SnGe (space group P63mc) by LDA+SOC (remark: doubtful: it includes the strain energy of another functional's geometry) -> energy relative to the P2/c structure -53.14 meV/atom
ZnWO4 (space group I41/a) by rVV10 -> energy relative to the P2/c structure 114.9 meV/atom
α′-FeCo by DFT-r2SCAN (remark: doubtful: it includes the strain energy of another functional's geometry) -> energy relative to the P2/c structure -120.2 meV/atom
M-type lutetium tantalate (space group C2/c, no. 15) by MS2 (remark: doubtful: it includes the strain energy of another functional's geometry) -> energy relative to the P2/c structure 0.67 meV/atom
cubic Pb-Sn compound PbSn (space group Pm-3m, no. 221) by rSCAN (remark: doubtful: it includes the strain energy of another functional's geometry) -> energy relative to the P2/c structure 29.46 meV/atom
LiNbO3-type ZnSnO3 (space group R3c) by PBE+D3 (remark: doubtful: it includes the strain energy of another functional's geometry) -> energy relative to the P2/c structure -139.9 meV/atom
hexagonal SiSn (space group P6_3mc, no. 186) by optB88-vdW (remark: doubtful: it includes the strain energy of another functional's geometry) -> energy relative to the P2/c structure -142.8 meV/atom
monoclinic YNbO4 (yttrium niobate) (space group P2/c, no. 13), started as Pc by DFT (LDA) (remark: doubtful: it includes the strain energy of another functional's geometry) -> energy relative to the P2/c structure 0.01 meV/atom